Computed values

Calculations on orthorhombic InAuSe₂ (Fmm2, no. 42) with GAM yield a calculated energy band gap of 1.36 eV.
With HSE06, we obtain for the (100) surface of Ba2CdP2 (Cmc21) (4.4 Å film) a calculated energy band gap of 1.52 eV.